| Compound | Space group | Case | Method | Remark | BTE-calculated LTC along the b axis at 600 K using the HSE06 hybrid functional with one element assigned a different mass [W m⁻¹ K⁻¹] | Lattice thermal conductivity along the c axis at 600 K (BTE, HSE06) with the atomic mass of one element altered [W m⁻¹ K⁻¹] |
|---|---|---|---|---|---|---|
| triclinic Cr2SiO5 | P-1 | temperature: 600, mass of: Cr, mass: 27.0 | Boltzmann equation in the hybrid HSE06, with Cr's mass set to 27 | without scattering by spins | 17.01 | 17.15 |